Calculated properties

Bi₃SbTe₆ (R3̄m); HSE06 with spin–orbit coupling; intrinsic electrical conductivity divided by the relaxation time at 300 K 0.30 ×10¹⁸ per Ω m s; intrinsic electrical conductivity divided by the relaxation time at 600 K 2.5 ×10¹⁸ per Ω m s; intrinsic electrical conductivity divided by the relaxation time at 900 K 6.0 ×10¹⁸ per Ω m s
Mg2TiRh5B2 (P4/mbm), holes; HSE06 with spin–orbit coupling; thermopower S with 1e+18 carriers/cm³ at 600 K 1 uV/K; thermopower S with 1e+19 carriers/cm³ at 600 K 1 uV/K; thermopower S with 1e+20 carriers/cm³ at 600 K 1 uV/K; thermopower S with 1e+21 carriers/cm³ at 600 K -1 uV/K
C8H11NO7 (P-1); r2SCAN and r2SCAN+rVV10; static k value 5.8
AgCaSeF (P4/nmm); DFT (r2SCAN); electron–LO-phonon coupling constant α_e 1.70; polaron binding energy E_pol (electron) 48 meV; electron-polaron mass m_pol 0.41 m_e; average ħω_LO 27 meV
HgTe (F-43m); r2SCAN+rVV10; mean onsite force constant of the mercury atoms 61 N/m; mean onsite force constant of the tellurium atoms 102 N/m
W₅Ge₃ (I4/mcm), at 600 K; DFT (r2SCAN) (remark: metallic, and in good metals electrons carry most of the heat; the lattice part leaves out scattering by electrons, so may be too high); κ_L,a 2.1 W/m-K; lattice thermal conductivity κ_l in the b direction 2.1 W/m-K; c-axis lattice thermal conductivity 2.8 W/m-K
Al₂SrGe₂O₈ (P3̄); DFT (r2SCAN); mean onsite force constant of the strontium atoms 93 N/m; mean onsite force constant of the aluminum atoms 466 N/m; mean onsite force constant of the germanium atoms 633 N/m; mean onsite force constant of the oxygen atoms 299 N/m
BaHfB₂O₆ (R3̄c), electrons; r2SCAN with spin–orbit coupling; max. power factor/τ (T = 300 K) 4.9 ×10¹⁰ W/(m K² s); max. power factor/τ (T = 600 K) 12 ×10¹⁰ W/(m K² s); max. power factor/τ (T = 900 K) 19 ×10¹⁰ W/(m K² s)
AlB2-type MgB2 (P6/mmm), at 600 K; DFT (r2SCAN); frequency below which phonons contribute 50% of κ_L 298 cm-1; frequency below which phonons contribute 90% of κ_L 627 cm-1
Lu₂CuS₂O₁₄Te₂ (P1̄), at 300 K; DFT (r2SCAN); κ_L,a 2.9 W/m-K; lattice thermal conductivity κ_l in the b direction 1.5 W/m-K; c-axis lattice thermal conductivity 1.6 W/m-K
ZnCa₄O₅ (I4); DFT (r2SCAN); electron–LO-phonon coupling constant α_e 2.22; polaron binding energy E_pol (electron) 138 meV; electron-polaron mass m_pol 0.68 m_e; average ħω_LO 60 meV
IrYSi (Pnma); DFT (r2SCAN); rms vibrational amplitude of yttrium along a single axis at T = 298 K 0.070 angstrom; rms vibrational amplitude of iridium along a single axis at T = 298 K 0.066 angstrom; rms vibrational amplitude of silicon along a single axis at T = 298 K 0.073 angstrom